First-principles data

At the DFT (PBEsol) level, monoclinic Au3 Ge1 Sn1 Zn3 [Pm] shows a mean distance d_avg of the 12 nearest atoms from the Au site of 2.975 Å.